DFT (LDA) run on WGe₂ (110) (I4/mmm, No. 139), d_slab = 11.7 Å finished: WF = 4.6 eV
DFT (LDA) run on IrPtGeSi (100) (Pmn2₁, No. 31), d_slab = 10.8 Å finished: WF = 4.9 eV
DFT-r2SCAN run on MnAu₄ (110) (I4/m, No. 87), d_slab = 4.6 Å finished: WF = 5.0 eV
DFT (LDA) run on ThS (Fm-3m), (110) surface, 8.0 Å film finished: WF = 3.3 eV; vs experiment: ThS (Fm-3m): work function = 3.4 eV (Richardson value, A = 100 A/cm2K2, thermionic emission)